Simulation summary

1. 4H-silicon carbide, hydrogen in an interstitial position, 4H structure, net charge +1: r2SCAN (remark: rough, as an atom is too loosely held to be harmonic) radial force constant of the shortest H–C pair 24.1 eV/Å², radial force constant of the shortest H–Si pair 5.9 eV/Å², bond-stretching force constant between hydrogen and its 2nd closest carbon atom 0.4 eV/Å², H–Si stretching force constant for the 2nd to 3rd nearest Si atoms 2.7 eV/Å², H–C stretching force constant for the 3rd to 4th nearest C atoms -0.1 eV/Å²